Computed values

With PBEsol on r2SCAN geometries, we obtain for one impact of a neutral 25 eV Ar atom on W(110) loaded with 14.2 F per nm², starting from the bare surface (normal incidence, aimed 0.1 Å from the highest W atom, on a line passing 1.27 Å from an F 1.6 Å above the top and 1.48 Å from an F 1.6 Å above the top, slab at 0 K) (remark: not checked against measurements; one trajectory, not a mean) a lasting energy change (of the relaxed slab and whatever left it, at rest, over the untouched slab and the free projectile) of 10.22 eV.
Calculations on one impact of a neutral 15 eV Ar atom on bare non-crystalline InGaZnO4 (polar angle 0°, aim offset 0.1 Å from the middle of the largest open gap between the top atoms, incoming line 1.13 Å from O (1.8 Å below top) and 1.83 Å from Zn (2.4 Å below top), 0 K substrate) with RPBE on r2SCAN geometries (remark: not checked against measurements; one trajectory, not a mean; a learned potential made the glass) yield a lasting energy change (of the relaxed slab and whatever left it, at rest, over the untouched slab and the free projectile) of 1.75 eV.
Calculations on one impact of a neutral 25 eV C atom on p(2×2) asymmetric-dimer model of clean Si(100) (incident perpendicular to a 0 K slab, targeted 0.1 Å from the uppermost Si atom, undeflected path passing 0.10 Å from a top Si atom and 1.82 Å from one 1.4 Å below the top) with RPBE on r2SCAN geometries (remark: not checked against measurements; not converged with the k-mesh; one trajectory, not a mean) yield a lasting energy change (of the relaxed slab and whatever left it, at rest, over the untouched slab and the free projectile) of 4.54 eV.
With r2SCAN+rVV10 on r2SCAN geometries, we obtain for one impact of a neutral 25 eV Ar atom on initially bare TiN(100), after adding 8.4 O per nm² (incident along the normal, aimed at a point 0.1 Å from the highest Ti atom, on a line that passes 0.10 Å from Ti at the top and 1.90 Å from O 0.2 Å above the top, slab at 0 K) (remark: not checked against measurements; one trajectory, not a mean) a lasting energy change (of the relaxed slab and whatever left it, at rest, over the untouched slab and the free projectile) of 0.98 eV.